Simulation summary

When CaPtP [Pmc21] (r2SCAN-relaxed structure, a < c < b) is calculated with r²SCAN + spin-orbit coupling (remark: its Fermi surface is small, so slight doping could change this greatly; it has a gap, or nearly one, in some functional, so may be no metal), the specific Sharvin conductance, (111) plane is 0.0308 ×10¹⁵ S/m².
When D0c Pt3Al (structure optimized with r2SCAN) is calculated with r2SCAN (remark: the lattice has imaginary phonons at 295 K in one or more functionals), the specific Sharvin conductance, (001) plane is 0.508 ×10¹⁵ S/m², the specific Sharvin conductance, (100) plane is 0.595 ×10¹⁵ S/m², the specific Sharvin conductance, (110) plane is 0.620 ×10¹⁵ S/m², the specific Sharvin conductance, (101) plane is 0.590 ×10¹⁵ S/m² and the specific Sharvin conductance, (111) plane is 0.605 ×10¹⁵ S/m².
We ran r2SCAN on Nb5Ga3 [I4/mcm] (r2SCAN structure) and found that its specific Sharvin conductance, (001) plane is 0.441 ×10¹⁵ S/m², its specific Sharvin conductance, (100) plane is 0.254 ×10¹⁵ S/m², its specific Sharvin conductance, (110) plane is 0.255 ×10¹⁵ S/m², its specific Sharvin conductance, (101) plane is 0.426 ×10¹⁵ S/m² and its specific Sharvin conductance, (111) plane is 0.411 ×10¹⁵ S/m².
When WNiP2 [P63/mmc] (structure optimized with r2SCAN) is calculated with PBEsol, the specific Sharvin conductance, (0001) plane is 0.383 ×10¹⁵ S/m², the specific Sharvin conductance, (10-10) plane is 0.374 ×10¹⁵ S/m², the specific Sharvin conductance, (11-20) plane is 0.369 ×10¹⁵ S/m² and the specific Sharvin conductance, (10-11) plane is 0.378 ×10¹⁵ S/m².
We ran HSE06 on ScPt2Si [Cmcm] (r2SCAN-relaxed structure, a < c < b) and found that its specific Sharvin conductance, (111) plane is 0.422 ×10¹⁵ S/m².
We ran PBEsol on B19 WIr [Pmma] (remark: not checked against measurements) and found that its specific Sharvin conductance, (111) plane is 1.05 ×10¹⁵ S/m² and its mean ballistic G/A, averaged over all planes is 1.01 ×10¹⁵ S/m².
We ran LAK on NbAu2 [P6/mmm] (remark: not checked against measurements; the lattice has imaginary phonons at 295 K in one or more functionals) and found that its specific Sharvin conductance, (0001) plane is 0.599 ×10¹⁵ S/m², its specific Sharvin conductance, (10-10) plane is 0.262 ×10¹⁵ S/m², its specific Sharvin conductance, (11-20) plane is 0.268 ×10¹⁵ S/m², its specific Sharvin conductance, (10-11) plane is 0.548 ×10¹⁵ S/m² and its mean ballistic G/A, averaged over all planes is 0.430 ×10¹⁵ S/m².
We ran r2SCAN on NaPt3O4 [Pm-3n] (structure optimized with r2SCAN) and found that its specific Sharvin conductance, (001) plane is 0.251 ×10¹⁵ S/m², its specific Sharvin conductance, (110) plane is 0.323 ×10¹⁵ S/m² and its specific Sharvin conductance, (111) plane is 0.374 ×10¹⁵ S/m².